Simulation summary

According to HSE06, LaHf$_{2}$NbO$_{8}$ (I$\bar{4}$) has a calculated band gap of 5.15 eV.
According to r2SCANh, Na$_{2}$YInO$_{4}$ (P2/m) (on the lattice of Na2YBiO4) has a calculated band gap of 3.43 eV.
According to HISS, NiTi (P21/m) (+2% uniaxial strain along [100], other dimensions held) has a calculated band gap of 0.00 eV. Experiment gives unstrained NiTi (martensite, P21/m) a band gap of 0 eV (metallic, no gap).
At the HSE06+D3(BJ) level, ScSb$_{2}$Se$_{2}$S$_{2}$Br (C2/m) (-1% uniaxial strain along [010]) shows a calculated band gap of 1.81 eV.